zinc-blende SiC, cobalt replacing silicon (CoSi), 3C polytype, charge -2, spin 3/2, about Td symmetry, nucleus: Si with 4 C at 1.82 to 1.90 Å, 3.07 Å from the atom with the most spin, mean of 12 alike by DD-PBE0 on HSE06 geometries (remark: the isotropic part lacks core polarization) -> isotropic ²⁹Si hyperfine coupling a -2.17 MHz, axial ²⁹Si hyperfine coupling b (A∥ = a + 2b) -0.28 MHz
Si, substitutional selenium neighboring substitutional indium (SeSi–InSi), charge 0, spin 1/2, about C3v symmetry, nucleus: Si with 4 Si at 2.35 to 2.36 Å, 5.82 Å from the atom with the most spin, mean of 3 alike by hybrid DFT (HSE06) (remark: probably depends on the cell's size; the isotropic part lacks core polarization) -> isotropic ²⁹Si hyperfine coupling a -16.8 MHz, axial ²⁹Si hyperfine coupling b (A∥ = a + 2b) -0.28 MHz